Q: What does r2SCAN give for intermetallic Ta2CrCo (space group Fm-3m) (on the lattice of Ta2CrRu)?
A: The total magnetic moment per atom is 0.27 μB/atom.